{"compound": "Ti3SbGa2N2", "space_group": "P3m1", "method": "HSE06", "density of states within about 0.2 eV of the Fermi energy [states/eV per atom]": 0.317}